β-Ga2O3 (C2/m) with Re on 8.33% of the Ga sites (3.2×10²¹ cm⁻³), periodic array of neutral dopants, site beside 6 O, at the undoped r2SCAN lattice, no spin-orbit coupling by r2SCAN (remark: not checked against measurements; dopant states pin the Fermi level, so the carrier count is an estimate) => calculated average majority-spin in-gap impurity band energy relative to the VBM 2.68 eV, calculated E_min − E_VBM for the majority-spin impurity band in the gap 2.40 eV, calculated top of the majority-spin in-gap impurity band relative to the VBM 3.00 eV, electron occupancy of the in-gap impurity band in the majority-spin channel 100 %, fraction of the majority-spin in-gap impurity band localized on Re 78 %, projection of the spin-up (majority) in-gap impurity band onto the atoms adjacent to Re 14 %
AlP:Si (F-43m, N_Si = 7.6×10²⁰ cm⁻³, 3.12% of P sites), periodic dopant array, charge state q = 0, cell fixed to the undoped r2SCAN lattice, local symmetry -43m, no SOC by r2SCAN (remark: not checked against measurements; another form is close in energy, and other methods may prefer it; its carriers are neither clearly free nor bound; the valence band edge is ill-defined) => calculated average majority-spin in-gap impurity band energy relative to the VBM 0.10 eV, calculated E_min − E_VBM for the majority-spin impurity band in the gap -0.01 eV, calculated top of the majority-spin in-gap impurity band relative to the VBM 0.21 eV, electron occupancy of the in-gap impurity band in the majority-spin channel 97 %, fraction of the majority-spin in-gap impurity band localized on Si 17 %, projection of the spin-up (majority) in-gap impurity band onto the atoms adjacent to Si 12 %
crystalline germanium (Fd-3m) with 6.8×10²⁰ cm⁻³ of manganese impurities occupying 1.56% of the lattice sites, periodically doped with neutral impurities, r2SCAN cell parameters from before doping, excluding SOC, CB edge read at the L point by HSE06 on r2SCAN geometries (remark: not checked against measurements; its carriers are neither clearly free nor bound; the valence band edge is ill-defined) => calculated average majority-spin in-gap impurity band energy relative to the VBM 0.28 eV, calculated E_min − E_VBM for the majority-spin impurity band in the gap 0.04 eV, calculated top of the majority-spin in-gap impurity band relative to the VBM 0.54 eV, electron occupancy of the in-gap impurity band in the majority-spin channel 0.0 %, fraction of the majority-spin in-gap impurity band localized on Mn 12 %, projection of the spin-up (majority) in-gap impurity band onto the atoms adjacent to Mn 25 %
AlSb (F-43m) with Si on 6.25% of the Al sites (1.1×10²¹ cm⁻³), periodic array of neutral dopants, at the undoped r2SCAN+rVV10 lattice, no spin-orbit coupling by LAK on r2SCAN geometries (remark: not checked against measurements; its carriers are neither clearly free nor bound) => calculated average majority-spin in-gap impurity band energy relative to the VBM 1.54 eV, calculated E_min − E_VBM for the majority-spin impurity band in the gap 1.09 eV, calculated top of the majority-spin in-gap impurity band relative to the VBM 1.68 eV, electron occupancy of the in-gap impurity band in the majority-spin channel 79 %, fraction of the majority-spin in-gap impurity band localized on Si 18 %, projection of the spin-up (majority) in-gap impurity band onto the atoms adjacent to Si 45 %